DFT results

Crystal	Symmetry	Functional	Result
As3 Ge1 Ir4 Sr2	P-4m2	DFT (r2SCAN)	Bader partial charge averaged over Sr sites 1.39 e; Bader partial charge averaged over Ir sites -0.75 e; Bader partial charge averaged over Ge sites 0.40 e; Bader partial charge averaged over As sites -0.06 e
Cr1 Ni15 Sb4	P4/mmm	DFT (r2SCAN)	Bader partial charge averaged over Cr sites 0.85 e; Bader partial charge averaged over Ni sites -0.14 e; Bader partial charge averaged over Sb sites 0.32 e
Mg2 N3 V1	Cmc21	DFT (r2SCAN)	Bader partial charge averaged over Mg sites 1.71 e; Bader partial charge averaged over V sites 1.99 e; Bader partial charge averaged over N sites -1.80 e
CeAl4C4	I4/m	DFT (r2SCAN)	Bader partial charge averaged over Ce sites 1.85 e; Bader partial charge averaged over Al sites 2.37 e; Bader partial charge averaged over C sites -2.83 e
Si1 Ti3	Cmcm	DFT (r2SCAN)	Bader partial charge averaged over Ti sites 0.67 e; Bader partial charge averaged over Si sites -2.01 e
Sc2HI3	C2/m	r2SCAN+rVV10	Bader partial charge averaged over Sc sites 1.48 e; Bader partial charge averaged over H sites -0.91 e; Bader partial charge averaged over I sites -0.68 e
Bi1 Ca2 Pd6	C2/m	DFT (r2SCAN)	Bader partial charge averaged over Ca sites 1.42 e; Bader partial charge averaged over Pd sites -0.50 e; Bader partial charge averaged over Bi sites 0.18 e
Pd6 Y1 Zn6	Immm	DFT (r2SCAN)	Bader partial charge averaged over Y sites 1.81 e; Bader partial charge averaged over Pd sites -0.55 e; Bader partial charge averaged over Zn sites 0.25 e
Ca6Tl5Sn	Cmmm	DFT (r2SCAN)	Bader partial charge averaged over Ca sites 1.33 e; Bader partial charge averaged over Tl sites -1.27 e; Bader partial charge averaged over Sn sites -1.67 e
Rh2 Sn4 Y3	C2/m	DFT (r2SCAN)	Bader partial charge averaged over Y sites 1.63 e; Bader partial charge averaged over Rh sites -1.07 e; Bader partial charge averaged over Sn sites -0.69 e
Er2 Zn17	R-3m	DFT (r2SCAN)	Bader partial charge averaged over Er sites 1.55 e; Bader partial charge averaged over Zn sites -0.18 e
Cs3 Pa1 Pu3 Se8	R-3m	r2SCAN+rVV10	Bader partial charge averaged over Cs sites 0.79 e; Bader partial charge averaged over Pa sites 2.11 e; Bader partial charge averaged over Pu sites 1.74 e; Bader partial charge averaged over Se sites -1.21 e
Ni3Zn2As	R-3m	DFT (r2SCAN)	Bader partial charge averaged over Ni sites -0.17 e; Bader partial charge averaged over Zn sites 0.43 e; Bader partial charge averaged over As sites -0.35 e
ErAuAl	Pnma	DFT (r2SCAN)	Bader partial charge averaged over Er sites 1.64 e; Bader partial charge averaged over Au sites -2.91 e; Bader partial charge averaged over Al sites 1.27 e
ordered Rb0.5K0.5ZnAs0.5P0.5	P3m1	r2SCAN+rVV10	Bader partial charge averaged over Rb sites 0.75 e; Bader partial charge averaged over K sites 0.76 e; Bader partial charge averaged over Zn sites 0.40 e; Bader partial charge averaged over As sites -1.11 e; Bader partial charge averaged over P sites -1.21 e
Rb3 Sc2 Te6 U1	C2/m	r2SCAN+rVV10	Bader partial charge averaged over Rb sites 0.77 e; Bader partial charge averaged over Sc sites 1.72 e; Bader partial charge averaged over U sites 1.72 e; Bader partial charge averaged over Te sites -1.25 e
Sr2MgUO6	P21/c	DFT (r2SCAN)	Bader partial charge averaged over Sr sites 1.62 e; Bader partial charge averaged over Mg sites 1.76 e; Bader partial charge averaged over U sites 2.90 e; Bader partial charge averaged over O sites -1.32 e
Ca2AuIn3	Pmm2	DFT (r2SCAN)	Bader partial charge averaged over Ca sites 1.38 e; Bader partial charge averaged over Au sites -1.25 e; Bader partial charge averaged over In sites -0.50 e
Co1 La1 Y2	Cmcm	DFT (r2SCAN)	Bader partial charge averaged over La sites 0.42 e; Bader partial charge averaged over Y sites 0.90 e; Bader partial charge averaged over Co sites -2.22 e
B5 H2 K3 O10	Fdd2	DFT (r2SCAN)	Bader partial charge averaged over K sites 0.89 e; Bader partial charge averaged over H sites 0.65 e; Bader partial charge averaged over B sites 2.42 e; Bader partial charge averaged over O sites -1.60 e
Al1 Ni2 Zr5	I4/mmm	DFT (r2SCAN)	Bader partial charge averaged over Zr sites 0.77 e; Bader partial charge averaged over Ni sites -1.34 e; Bader partial charge averaged over Al sites -1.18 e
C16H13NO5	P-1	r2SCAN+rVV10	Bader partial charge averaged over C sites 0.19 e; Bader partial charge averaged over H sites 0.09 e; Bader partial charge averaged over O sites -0.91 e; Bader partial charge averaged over N sites 0.38 e
CuTeSe3	P-1	r2SCAN+rVV10	Bader partial charge averaged over Cu sites 0.51 e; Bader partial charge averaged over Te sites 0.66 e; Bader partial charge averaged over Se sites -0.39 e
B3 Pu1 W1	P21/m	DFT (r2SCAN)	Bader partial charge averaged over Pu sites 1.13 e; Bader partial charge averaged over W sites 0.91 e; Bader partial charge averaged over B sites -0.68 e